Simulation summary

Crystal  Symmetry  Theory  Hole effective mass (harmonic mean over directions) [m_0]
CdPbSeTe  #129  HLE17  0.322